DFT results

Within RPBE, interfacial Si at coincident Ru(0001)/TiN(001) (1 solute per 1.01 nm², 16:11 surface unit cell match, twist angle 4.3°, TiN strain 3.1% and -0.2%) (remark: not checked against measurements; an idealized interface, with no sites tried inside the TiN) is found to have a segregation energy at the most stable site, relative to a substitutional site in bulk Ru (negative = favorable segregation) of -1.17 eV.
Within DFT (PBEsol), Nb at the Σ7 (0001) twist grain boundary in hcp Ru (one solute atom per 1.33 nm²) (remark: the same calculation in r2SCAN missed its lab check) is found to have a segregation energy at the most stable site, relative to a substitutional site in bulk Ru (negative = favorable segregation) of -0.35 eV.
Within r2SCAN meta-GGA, Fe at the coincidence-site-lattice interface Ru(0001)/β-Si3N4(0001) (on the most open Ru position, 1 solute per 1.58 nm², 25:3 surface-cell ratio, 30° in-plane rotation, Si3N4 under 2.6% and 2.6% strain) (remark: not checked against measurements; an idealized interface, with no sites tried inside the Si3N4) is found to have an energy change on moving the solute from a substitutional site in bulk Ru to the segregation site of -0.63 eV.
S at the coincidence-site interface formed by Ru(0001) and 3C-SiC(111) with Si termination (1 solute per 0.76 nm², 4:3 surface unit cell match, twist angle 30°, SiC strain 1.4% and 1.4%) was studied in DFT (PBEsol) (remark: not checked against measurements; an idealized interface, with no sites tried inside the SiC), where its segregation energy at the most stable site, relative to a substitutional site in bulk Ru (negative = favorable segregation) equals -1.06 eV.